formation of Al(CH$_3$)$_2$* and CH$_3$* from Al(CH$_3$)$_3$* on molybdenum (110) precovered with N(CH$_3$)$_2$ at an areal density of 4.5 × 10¹⁴ cm⁻², supercell area of 1.12 nm² / RPBE//rev-vdW-DF2 (remark: the layer rearranges into a higher form than its reference, and a lower one may exist; the barrier may be far too high, as the top wasn't joined to the reactant; no saddle, as the path falls straight to the products; the reactant is unbound in this method, so this means little) / ΔE$_{max}$ of the proposed path vs. adsorbed reactant: 3.03 eV
reaction HBr* → Br* + H* on Si/Ti-terminated C54-TiSi2(131) (axes a < b < c) / RPBE//rev-vdW-DF2 (remark: probably too high; no saddle, as the path falls straight to the products; the top lies below the separated reactants or products) / ΔE$_{max}$ of the proposed path vs. adsorbed reactant: -0.08 eV / E$_{max}$ of the proposed path vs. gas-phase reactant: -0.33 eV
reaction Hf(HN(CH3)2)(N(CH3)2)CpN* → Hf(N(CH3)2)CpN* + HN(CH3)2* on Hf/N-terminated HfN(100) / rev-vdW-DF2 (remark: this method missed its lab check; the barrier may be far too high, as the path may not begin at the reactant's lowest pose; no saddle, as the path falls straight to the products) / ΔE$_{max}$ of the proposed path vs. adsorbed reactant: 0.78 eV
reaction AlH3(N(CH3)3)* → AlH2(N(CH3)3)* + H* on Al-terminated γ-TiAl(110) precovered with 6.6 I per nm², supercell area of 1.37 nm² / rev-vdW-DF2 (remark: this method missed its lab check on clean surfaces' barriers; the layer rearranges into a higher form than its reference, and a lower one may exist; it may split as it lands; the surface itself rearranges; may include a further rebuilding of the surface; no saddle was found on the path) / ΔE$_{max}$ of the proposed path vs. adsorbed reactant: 0.04 eV
the reaction Al(C2H5)3* → Al(C2H5)2* + C2H5* on Al/Co-terminated CoAl(110) precovered with 17.6 Co per nm², 0.91 nm² cell / r2SCAN+rVV10//rev-vdW-DF2 (remark: the same calculation in rev-vdW-DF2 missed its lab check on clean surfaces' barriers; the energy of spin polarization is rev-vdW-DF2's; an adsorbed state may be short-lived; it may split as it lands; the barrier may be far too high, as the path may not begin at the reactant's lowest pose; the barrier may be far too high, as the top wasn't joined to the reactant; the barrier may be too low, as DFT didn't follow the whole path; no saddle, as the path falls straight to the products; the slab's lower magnetic state isn't used) / ΔE$_{max}$ of the proposed path vs. adsorbed reactant: 0.37 eV
dissociation of adsorbed Ir(cod) into adsorbed Ir and adsorbed cod on iridium(100), cod: 1,5-cyclooctadiene / RPBE//rev-vdW-DF2 (remark: a much lower path may exist; no saddle was found on the path) / ΔE$_{max}$ of the proposed path vs. adsorbed reactant: 1.71 eV
SiH$_3$CH$_3$* dissociation into SiH$_2$CH$_3$* and H* on the Si-terminated (112) surface of tetragonal WSi$_2$ with 18.5 preadsorbed W atoms per nm², supercell area of 1.24 nm² / RPBE//rev-vdW-DF2 (remark: an adsorbed state may be short-lived; it may split as it lands; the barrier may be far too high, as the path may not begin at the reactant's lowest pose; the layer is metastable; the barrier may be far too high, as the top wasn't joined to the reactant; no saddle, as the path falls straight to the products) / ΔE$_{max}$ of the proposed path vs. adsorbed reactant: 0.58 eV
decomposition of adsorbed Al(CH$_3$)$_3$ to adsorbed Al(CH$_3$)$_2$ and adsorbed CH$_3$ on Ru(0001) with 9.8 preadsorbed O atoms per nm², supercell area of 1.02 nm² / rev-vdW-DF2 (remark: this method missed its lab check on clean surfaces' barriers; an adsorbed state may be short-lived; no saddle, as the path falls straight to the products; the top lies below the separated reactants or products) / ΔE$_{max}$ of the proposed path vs. adsorbed reactant: -0.04 eV
surface reaction Si$_3$H$_8$(a) → SiH$_3$SiH$_2$(a) + SiH$_3$(a) on Si-terminated NiSi$_2$(111) with Cl preadsorbed at 8.7 atoms nm⁻², supercell area of 1.15 nm² / r2SCAN+rVV10//rev-vdW-DF2 (remark: the same calculation in rev-vdW-DF2 missed its lab check on clean surfaces' barriers; the surface itself rearranges; no saddle, and the path may rise further) / ΔE$_{max}$ of the proposed path vs. adsorbed reactant: 2.90 eV / E$_{max}$ of the proposed path vs. gas-phase reactant: 2.53 eV
SiH$_2$Cl$_2$* dissociation to SiHCl$_2$* + H* on the Ni/Si termination of NiSi(111), Cp-precovered at 1.9 nm⁻², supercell area of 1.54 nm² / rev-vdW-DF2 (remark: this method missed its lab check on clean surfaces' barriers; an adsorbed state may be short-lived; getting through the layer probably has a higher barrier; no saddle, as the path falls straight to the products; the top lies below the separated reactants or products) / ΔE$_{max}$ of the proposed path vs. adsorbed reactant: -0.01 eV
splitting of Ni(PF$_3$)$_3$* into Ni(PF$_3$)$_2$* and PF$_3$* on the Ni$_2$Al$_3$(10$\bar{1}$1) surface with aluminum as the outermost layer / r2SCAN+rVV10//rev-vdW-DF2 (remark: the same calculation in rev-vdW-DF2 missed its lab check; no saddle was found on the path; the top lies below the separated reactants or products) / ΔE$_{max}$ of the proposed path vs. adsorbed reactant: -0.05 eV
reaction Sc(Me-amd)Cp2* → Sc(cyclo[CCHCHCHCH])(Me-amd)(Cp)* + H* on Al/Sc-terminated Al3Sc(111) precovered with 10.3 Sc per nm², 2.03 nm² cell, Me-amd: N,N'-dimethylacetamidinate / optB88-vdW//rev-vdW-DF2 (remark: the same calculation in rev-vdW-DF2 missed its lab check on clean surfaces' barriers; the program warned about an electronic state; an adsorbate's ring lies on the surface, and has nearly left its metal; an adsorbed state may be short-lived; it may split as it lands; the barrier may be far too high, as the path may not begin at the reactant's lowest pose; the surface itself rearranges; the barrier may be far too high, as the top wasn't joined to the reactant; no saddle, as the path falls straight to the products) / ΔE$_{max}$ of the proposed path vs. adsorbed reactant: 0.41 eV